Simulation summary

r2SCAN+D3(BJ)-ATM run on GaIn8Ca2 in Cmmm, no. 65, In-site Cd (site 3 of 3), site fraction 1/24 finished: ΔE_sub = 0.04 eV
DFT-LDA run on Rb2SiH5F in I4mm (remark: doubtful: it includes the strain energy of another functional's geometry) finished: ΔEf = -0.82 eV per atom
GGA-PBEsol run on Zn3Mg2Se2Te3(11-20) surface in R3m, no. 160, 4.3 Å thick film finished: ionization energy = 5.48 eV
DFT-LDA run on Na2TiF6 in P-31m, S substituting for F, 1 in 18 (remark: doubtful) finished: calculated max. energy gap near EF = 1.733 eV
HSE run on cadmium diarsenide(001) surface in P41212, no. 92, 5.1 Å thick film finished: nearest-neighbor distance averaged over all atoms = 2.480 angstrom, slab thickness between the outermost nuclei = 3.052 angstrom, minimum distance between any two atoms = 2.409 angstrom
SCAN+rVV10 run on zinc(II) oxide in F-43m, no. 216, Zn-site Co, site fraction 1/16 finished: net magnetic moment of the simulation cell (spin only) = 3 μB, maximum site-projected spin moment = 2.608 μB
GGA-PBEsol run on TiZr2Si2 in P4/mbm, no. 127 finished: density of states N(E) averaged over approximately EF ± 0.4 eV = 0.844 states/eV per atom, formation energy referenced to the P4/mbm phases of Ti3Si2 and Zr3Si2 = -1.483 meV/atom
r²SCAN run on SnAuSb(001) surface in Pbca, no. 61, 19.7 Å thick film finished: work function φ = 4.76 eV
HSE run on ScMnRuSi2 in I-4m2, (100) surface, 3.9 Å film finished: density of states N(E) averaged over approximately EF ± 0.2 eV = 0.334 states/eV per atom, spin polarization near the Fermi level = 42.58 %, maximum site-projected spin moment = 4.149 μB
r²SCAN run on CsCrVCl6 in P312, (11-20) surface, 12.4 Å film finished: nearest-neighbor distance averaged over all atoms = 2.469 angstrom, slab thickness between the outermost nuclei = 11.91 angstrom, minimum distance between any two atoms = 2.250 angstrom
optB88-vdW run on Pt3Se4Te2 in R3, Br substituting for Te (site 2 of 2), 1 in 8 (remark: doubtful: it includes the strain energy of another functional's geometry) finished: ΔE_sub = 0.27 eV
WC run on Mo3Nb2Ta(010) surface in Amm2, no. 38, 8.0 Å thick film finished: work function φ = 3.42 eV